trigonal Ta₂WNb₂C₅ (P3m1) by PBEsol → elastic constant C33 795.0 GPa, elastic constant C44 96.89 GPa, Poisson's ratio (Hill average) 0.293, longitudinal speed of sound in a polycrystal 6.624 km/s, transverse speed of sound in a polycrystal 3.581 km/s, elastic Debye temperature 533.6 K
tetragonal Rb₂CdF₂Br₂ (I4/mmm) by PBEsol → elastic constant C33 32.09 GPa, elastic constant C44 4.52 GPa, Poisson's ratio (Hill average) 0.299, longitudinal speed of sound in a polycrystal 2.837 km/s, transverse speed of sound in a polycrystal 1.519 km/s, elastic Debye temperature 172.5 K
tetragonal CuBO₂ (I4̄2d) by PBEsol → elastic constant C33 315.3 GPa, elastic constant C44 74.07 GPa, Poisson's ratio (Hill average) 0.347, longitudinal speed of sound in a polycrystal 7.711 km/s, transverse speed of sound in a polycrystal 3.728 km/s, elastic Debye temperature 624.2 K
BaRh2GaAs (I4mm) by HSE06 → elastic constant C33 64.33 GPa, elastic constant C44 45.12 GPa, Poisson's ratio (Hill average) 0.230, longitudinal speed of sound in a polycrystal 4.069 km/s, transverse speed of sound in a polycrystal 2.409 km/s, elastic Debye temperature 287.3 K
tetragonal YHfCu₄ (P4/mmm) by PBEsol → elastic constant C33 179.8 GPa, elastic constant C44 49.86 GPa, Drude plasma energy (mean over directions) 3.796 eV, Drude plasma energy (in the basal plane) 4.383 eV, Drude plasma energy (along c) 2.192 eV, resistivity times mean free path, ρλ (mean over directions) 16.66 10⁻¹⁶ Ω m²
tetragonal Rb₂ZrCl₄Br₂ (I4/m) by PBEsol → elastic constant C33 14.54 GPa, elastic constant C44 4.62 GPa, Poisson's ratio (Hill average) 0.292, longitudinal speed of sound in a polycrystal 2.163 km/s, transverse speed of sound in a polycrystal 1.172 km/s, elastic Debye temperature 124.2 K
rhombohedral PtN₂O₂ (R3̄m) by BEEF-vdW → elastic constant C33 21.40 GPa, elastic constant C44 3.47 GPa, Poisson's ratio (Hill average) 0.254
Hf4CuGaC2 (P-6m2) by PBEsol → elastic constant C33 228.8 GPa, elastic constant C44 10.45 GPa, Poisson's ratio (Hill average) 0.373